Q: What does r2SCAN+rVV10 give for a-B20C45N15Si20 (2.854 g/cc) (remark: a learned potential made the glass)?
A: The tensile modulus is 333 GPa, the mean coordination is 3.66, the average bond length is 1.676 Å, the energy of formation from the elements is 0.0140 eV/atom and the hydrostatic stress (compression positive) is 3.4 GPa.

Task: estimate the r2SCAN+rVV10 result for a-B30C35N24Si11 (2.765 g/cc) (remark: a learned potential made the glass).
Answer: tensile modulus 312 GPa, mean coordination 3.48, average bond length 1.595 Å, energy of formation from the elements -0.181 eV/atom and hydrostatic stress (compression positive) 5.0 GPa

Task: estimate the r2SCAN+rVV10 result for a-C65N12Si23 (3.045 g/cc) (remark: a learned potential made the glass).
Answer: tensile modulus 369 GPa, mean coordination 3.59, average bond length 1.673 Å, energy of formation from the elements 0.232 eV/atom and hydrostatic stress (compression positive) 9.5 GPa

Task: estimate the r2SCAN+rVV10 result for a-B8C57N19Si16 (2.788 g/cc) (remark: a learned potential made the glass).
Answer: tensile modulus 308 GPa, mean coordination 3.36, average bond length 1.594 Å, energy of formation from the elements 0.0212 eV/atom and hydrostatic stress (compression positive) 3.2 GPa

Q: What does r2SCAN+rVV10 give for a-B15N55Si30 (2.854 g/cc) (remark: a learned potential made the glass)?
A: The tensile modulus is 256 GPa, the average bond length is 1.678 Å, the energy of formation from the elements is -1.05 eV/atom and the hydrostatic stress (compression positive) is -3.8 GPa.

Q: What does r2SCAN+rVV10 give for amorphous Si65B35 at 2.470 g/cm³ (remark: a learned potential made the glass)?
A: The tensile modulus is 157 GPa, the mean coordination is 4.65, the average bond length is 2.123 Å, the energy of formation from the elements is 0.292 eV/atom and the hydrostatic stress (compression positive) is 0.55 GPa.

Q: What does r2SCAN+rVV10 give for a-H50C25Si15O10 (1.944 g/cc) (remark: a learned potential made the glass)?
A: The tensile modulus is 78.6 GPa, the average bond length is 1.759 Å, the energy of formation from the elements is -0.536 eV/atom and the hydrostatic stress (compression positive) is 5.0 GPa.

Q: What does r2SCAN+rVV10 give for a-H45C28Si17O10 (2.309 g/cc) (remark: a learned potential made the glass)?
A: The tensile modulus is 131 GPa, the average bond length is 1.748 Å, the energy of formation from the elements is -0.418 eV/atom and the hydrostatic stress (compression positive) is 11 GPa.

Task: estimate the r2SCAN+rVV10 result for a-C (2.484 g/cc) (remark: a learned potential made the glass).
Answer: tensile modulus 355 GPa, mean coordination 3.17, average bond length 1.449 Å, energy of formation from the elements 0.602 eV/atom and hydrostatic stress (compression positive) 3.5 GPa

Q: What does r2SCAN+rVV10 give for a-C46Si54 (2.253 g/cc) (remark: a learned potential made the glass)?
A: The tensile modulus is 160 GPa, the average bond length is 1.961 Å, the energy of formation from the elements is 0.357 eV/atom and the hydrostatic stress (compression positive) is -7.9 GPa.